{"compound": "Ta5Mo3", "space_group": "Pmm2", "system": "Nb substituting for Mo (next to 2 Mo and 6 Ta), 1 in 12", "method": "r2SCAN", "a-axis length [Å]": 3.221, "b-axis lattice constant [Å]": 6.471, "c lattice constant [Å]": 6.562, "mean distance between the dopant and its 8 nearest neighbours [Å]": 2.805, "relative change in mean atomic volume [%]": 0.482}
{"compound": "Zn2TiMg", "space_group": "Fm-3m, #225", "system": "(110) surface plane, 8.9 Å thick film", "method": "r2SCAN", "mean nearest-neighbor separation [Å]": 2.675, "slab thickness between the outermost nuclei [Å]": 7.185, "shortest interatomic distance d_min [Å]": 2.603}
{"compound": "Nb2MoGe2", "space_group": "P4/mbm", "method": "vdW-DF2", "electronic DOS in a window of about ±0.4 eV centered on the Fermi energy [states/eV per atom]": 0.745}
{"compound": "SrGeV2O8", "space_group": "C2/m", "system": "(100) surface, 12.6 Å film", "method": "MGGAC", "calculated min. direct gap [eV]": 1.744}
{"compound": "Sn3Au3K", "space_group": "Pmmn, #59", "method": "r2SCAN", "formation energy from the elements [eV per atom]": -0.27}
{"compound": "W2O3I4", "space_group": "C2/m, #12", "system": "two-dimensional crystal, 1 ML", "method": "rVV10", "formation energy from the elements [eV per atom]": -1.30}
{"compound": "Mo2V", "space_group": "Cmcm, #63", "system": "(010) surface plane, 6.5 Å thick film", "method": "r2SCAN", "remark": "doubtful: the k-mesh, or the interpolation on it, may be too coarse", "electronic DOS in a window of about ±0.2 eV centered on the Fermi energy [states/eV per atom]": 1.073}
{"compound": "Ga5As4Sb", "space_group": "I-4, #82", "system": "neutral As self-interstitial, 40-atom simulation cell, with respect to the elemental phases", "method": "r2SCAN+D4", "remark": "doubtful: it includes the strain energy of another functional's geometry", "E_form [eV]": 3.31}